Computed values

Formula, Symmetry, Theory, Plasma frequency [eV], Rms Fermi velocity [×10⁵ m/s], Resistivity times mean free path [×10⁻¹⁶ Ω m²], Lowest plasma frequency [eV], Highest plasma frequency [eV], Resistivity times mean free path along best axis [×10⁻¹⁶ Ω m²]
Ba2CuZn4Ga3, P-4m2, DFT-r2SCAN, 4.17, 6.01, 18.0, 3.07, 4.63, 14.6
MoCoPt6, C2/m, DFT-r2SCAN, 3.66, 3.31, 13.4, 3.33, 4.15, 11.2
Ni2CuZn, P4/mmm, DFT-r2SCAN, 5.63, 4.90, 8.21, 5.48, 5.92, 7.73
ZrTi₃Zn₈, P3m1, DFT-r2SCAN, 3.36, 3.63, 16.9, 3.14, 3.77, 12.8